monoclinic zirconia, Pt_Zr, charge +1, spin 1/2, about C1 symmetry, nucleus: Zr with 7 O at 2.03 to 2.38 Å, 2.38 Å from the atom with the most spin
functional: DD-PBE0 on HSE06 geometries
remark: hardly checked against measurements for such a metal; the isotropic part lacks core polarization
axial ⁹¹Zr hyperfine coupling b (A∥ = a + 2b): 0.30 MHz

a-GaZnO (Ga:Zn = 1:5), Zn atom (bonded to 4 O; 3.98 Å from the defect) at an O vacancy (charge 0; the missing O was bonded to 4 Zn; nearest metals Zn at 1.3 Å, Zn at 1.7 Å, Zn at 1.8 Å, Zn at 2.9 Å and Zn at 3.5 Å)
functional: r²SCAN
remark: not checked against measurements; a learned potential made the glass; with the core hole its sign may differ
initial-state Zn 1s binding-energy shift (relative to its element's mean in the defect-free film): -0.20 eV
initial-state Zn 1s binding-energy shift (relative to the same atom without the defect): -0.19 eV

zirconium nitride (space group Fm-3m), O hopping between interstitial positions, at the energy maximum along the 3D migration pathway, 4 Zr and 2 N around O, host N pushed off regular sites
functional: r²SCAN
Bader charge of O: -1.30 e
Bader volume of O: 9.1 Å³

In-Ga-Zn oxide (amorphous, 3:1:2 metal atomic ratio), O atom (bonded to 1 In, 1 Ga and 2 Zn; to 1 In, 1 Ga and 1 Zn without the defect; 3.52 Å from the defect) at an O vacancy (charge 0; the missing O was bonded to 4 In; nearest metals In at 2.0 Å, In at 2.1 Å, In at 2.2 Å, In at 2.6 Å and Ga at 3.5 Å)
functional: LAK on r2SCAN geometries
remark: such values missed their lab check; a learned potential made the glass; includes a lasting rearrangement of the glass
quadrupole coupling C_Q of ¹⁷O: 2.36 MHz

regular Al–O bond near the Al2O3/Si(001) interface, 1.8 Å into the amorphous Al2O3 from interface 1, the upper (001) face of Si against Al2O3, total charge 0, reaction: Al-O + H2O → Al-OH + H-O
functional: r2SCAN+rVV10
remark: one path at one site in one model; an end point may not be fully relaxed; more than one step, with one saddle converged; the path dips below its start; not checked against measurements
forward barrier: 0.52 eV

H diffusion along the coincidence interface of Ru(0001) with bcc Ta(110), matched at 6:5 surface cells, rotated by 19.5°, Ta strained by 0.2% and -1.8%
functional: r²SCAN
remark: this method missed its lab check; an idealized interface; the defect probably lies lower away from the interface; a lower state lies just beyond the searched zone
energy of the interstitial H above the most stable state of H there: 0.00 eV

reaction MoO(acac)2(OH)* → MoO(acac)2* + OH* on Mo(111), acac: acetylacetonate
functional: harmonic transition-state theory on r2SCAN+rVV10//rev-vdW-DF2
remark: the same calculation in rev-vdW-DF2 missed its lab check on barriers; close to its periodic image, so may depend on the cell's size
log10 of the forward rate constant in s⁻¹ (200 °C): 9.3
log10 of the forward rate constant in s⁻¹ (300 °C): 10.1
log10 of the forward rate constant in s⁻¹ (400 °C): 10.6
log10 of the backward rate constant in s⁻¹ (300 °C, per site at unit coverages): 11.0

a free-standing (100) film of 6 cation layers cut from polar orthorhombic (Pca21) Hf0.5Zr0.5O2, polar axis c, Hf and Zr in alternate planes, 1×2 cell, bare, doped with 1 Ba for Hf and 1 O vacancy per 51 Å² cell, dopants in the outermost cation layer at the face with the lower vacuum level before doping
functional: PBEsol on r2SCAN+rVV10 geometries
remark: not checked against measurements
solution energy (taking up rock-salt BaO and giving off monoclinic HfO2): -1.286 eV per Ba
change on doping in the vacuum-level step (face with the higher vacuum level before doping minus face with the lower vacuum level before doping): 1.77 eV

OOH adsorbed on Ir(111) precovered with 1.9 (EtCp) per nm², 1.61 nm² cell
functional: r2SCAN+rVV10//rev-vdW-DF2
remark: the same calculation in rev-vdW-DF2 missed its lab check on clean surfaces; an adsorbed state may be short-lived
formation energy (against H2O(g) and H2(g)): 3.12 eV

beta-silicon nitride (space group P63/m), Tc_Si, charge -2, spin 1/2, about C1 symmetry, nucleus: Si with 4 N at 1.64 to 1.77 Å, 2.94 Å from the atom with the most spin
functional: HSE
net spin on the atom (in its Voronoi cell): 0.005 electrons
net s spin on the atom (in its PAW sphere): 0.002 electrons
net p spin on the atom (in its PAW sphere): 0.002 electrons
net d spin on the atom (in its PAW sphere): 0.001 electrons

monolayer In2S2Se in the α-In2Se3 structure with atomic sequence S–In–S–In–Se from bottom to top, relative to the polar form with its fourfold metal at the bottom, AbCaB form (both metals sixfold, middle anion centred), own relaxed lattice
functional: LDA
remark: not checked against measurements
energy relative to the polar form: 14.80 meV per 5-atom cell

a-GaZnO (Ga:Zn = 1:2), O atom (bonded to 1 Ga and 3 Zn; 3.34 Å from the defect) at an O vacancy holding one H (charge -1; as H on metal; the missing O was bonded to 1 Ga and 3 Zn; nearest metals Ga at 1.7 Å, Zn at 1.9 Å, Zn at 2.1 Å, Zn at 2.3 Å and Ga at 3.5 Å)
functional: HSE06 on r2SCAN geometries
remark: such values missed their lab check; a learned potential made the glass; metals trap two of the electrons, and in HSE06 such forms are almost never as stable as charge +1
quadrupole coupling C_Q of ¹⁷O: -2.83 MHz